Calculated properties

## bare (100) face of TiN, H2 adsorbed on a full inhibitor layer of butanal (bound by butanal → C4H7O* + ½ H2; 5.6 per nm²), lateral cell area 1.78 nm², under 10 Pa of gas
transition-state theory on optB88-vdW//r²SCAN+rVV10 results
remark: r2SCAN+rVV10 missed its lab check on layers' densities and losses
common logarithm of the fraction of sites occupied by the intact molecule at equilibrium at 250 °C, disregarding reactions: -10.1

## hydroxylated monoclinic HfO2(-111), with 2.3 terminal OH and 2.3 bridging OH per nm², reaction O-[C3H9Si]* + MoO2Cl2 → O-MoO2Cl* + [C3H9Si]Cl at a full inhibitor layer of (dimethylamino)trimethylsilane (bound by SiMe3(NMe2) + H* → SiC3H9* + C2H7N; 3.1 per nm²), 1.31 nm² cell, gas at 10 Pa
transition-state theory on HSE06-D3(BJ)//r²SCAN+rVV10 results
remark: not checked against measurements; an unconfirmed saddle; with estimated vibrations
log10 of the net turnover frequency in s⁻¹ at 250 °C, neglecting competing reactions: -5.9
log10 of the net turnover frequency in s⁻¹ at 400 °C, neglecting competing reactions: -5.0
log10 of the net turnover frequency in s⁻¹ at 550 °C, neglecting competing reactions: -4.3

## α-cristobalite SiO2(101) with 4.9 Si-H per nm², (cyclopentadienyl)tris(dimethylamido)hafnium adsorbed, 1.63 nm² cell, gas at 10 Pa
transition-state theory on ωB97M-V//r²SCAN+rVV10 results
remark: not checked against measurements
common logarithm of the fraction of sites occupied by the intact molecule at equilibrium at 250 °C, disregarding reactions: -8.7

## pristine Cu(111), reaction AlHMe2 → AlMe2* + H* (AlHMe2 = hydridodimethylaluminium) at a full inhibitor layer of aniline (bound by aniline → C6H6N* + ½ H2; 5.4 per nm²), lateral cell area 1.48 nm², under 10 Pa of gas
transition-state theory on r²SCAN+rVV10 results
remark: not checked against measurements; a lower path may exist; an inhibitor lifts off the surface, over an unknown barrier; from a constrained structure, not a true saddle; includes a rearrangement of the surface; other bonds change too; the inhibitors move aside, over an unknown barrier; the top may be a constrained point on the way into the layer; with estimated vibrations
base-10 logarithm of the reverse rate coefficient in s⁻¹ at 250 °C: 5.5

## bare Ru(0001), reaction Ru(tmm)(CO)3 → Ru(tmm)(CO)2* + CO* (Ru(tmm)(CO)3 = tricarbonyl(trimethylenemethane)ruthenium) at a full inhibitor layer of butyl(dimethylamino)dimethylsilane (bound by SiMe2(nBu)(NMe2) → SiC8H20N* + ½ H2; 1.9 per nm²), less one molecule per cell,, 1.57 nm² cell, gas at 10 Pa
transition-state theory on optB88-vdW//r²SCAN+rVV10 results
remark: not checked against measurements; with estimated vibrations
activation energy of the reaction from the adsorbed state, from the local Arrhenius slope at 250 °C: 0.20 eV
common logarithm of the forward reaction rate coefficient (per second, from the adsorbed state) at 250 °C: 11.1
base-10 logarithm of the reverse rate coefficient in s⁻¹ at 250 °C: 12.3
log10 of the site-normalised forward rate (s⁻¹) at 250 °C, reverse step neglected: 4.2

## pristine W(110), reaction Mo(cht)(CO)3 → Mo(cht)(CO)2* + CO* (Mo(cht)(CO)3 = tricarbonyl(cycloheptatriene)molybdenum) at a full inhibitor layer of aniline (bound by aniline → C6H6N* + ½ H2; 2.7 per nm²), lateral cell area 1.48 nm², under 10 Pa of gas
transition-state theory on rev-vdW-DF2//r²SCAN+rVV10 results
remark: not checked against measurements; from a constrained structure, not a true saddle; the product can fall back, so it assumes a further step that takes 1 s; with estimated vibrations
log10 of the net turnover frequency in s⁻¹ at 150 °C, neglecting competing reactions: 0.5
log10 of the net turnover frequency in s⁻¹ at 250 °C, neglecting competing reactions: -3.1
log10 of the net turnover frequency in s⁻¹ at 350 °C, neglecting competing reactions: -5.5